Computed values

am-Ga2O3, Ga atom (neighbours O at 1.85, 1.91 and 1.94 Å; H at 1.58 Å; nearest metal Ga at 2.69 Å; 1.58 Å from the defect) at interstitial H (charge -1; as H on metal; nearest metals Ga at 1.6 Å, Ga at 2.1 Å, Ga at 2.8 Å, Ga at 2.8 Å and Ga at 3.5 Å) by HSE06 ΔSCF on r2SCAN geometries (remark: not checked against measurements; a learned potential made the glass; usually not the lowest form at this charge; without the cell's charged background, about 0.2 eV higher per unit of positive charge) -> core-electron binding energy shift ΔCEBE of Ga 2p from the Ga mean in the defect-free film -0.08 eV
amorphous InGaZnO4 (cooled at 3 K/ps), Ga atom (neighbours O at 1.80, 1.81, 1.85, 2.14 and 2.23 Å; nearest metal Ga at 3.05 Å; 2.61 Å from the defect) at interstitial H (charge +1; as a hydroxyl; nearest metals Ga at 2.3 Å, Ga at 2.6 Å, In at 2.8 Å, In at 3.1 Å and In at 3.1 Å) by HSE06 ΔSCF on r2SCAN geometries (remark: not checked against measurements; a learned potential made the glass; without the cell's charged background, about 0.2 eV higher per unit of positive charge) -> core-electron binding energy shift ΔCEBE of Ga 2p from the Ga mean in the defect-free film -0.29 eV
amorphous In-Ga-Zn-O (In:Ga:Zn = 2:1:1), Ga atom (neighbours O at 1.79, 1.83, 1.85 and 1.89 Å; nearest metal Zn at 3.06 Å), defect-free quenched configuration #5 by r2SCAN ΔSCF (remark: not checked against measurements; a learned potential made the glass) -> core-electron binding energy shift ΔCEBE of Ga 2p from the Ga mean in the defect-free film -0.25 eV
amorphous In-Ga oxide (In:Ga = 3:1), Ga atom (neighbours O at 1.83, 1.87, 1.89, 1.89 and 2.21 Å; nearest metal In at 2.82 Å), defect-free, quenched sample 4 by r2SCAN ΔSCF (remark: not checked against measurements; a learned potential made the glass) -> core-electron binding energy shift ΔCEBE of Ga 2p from the Ga mean in the defect-free film 0.04 eV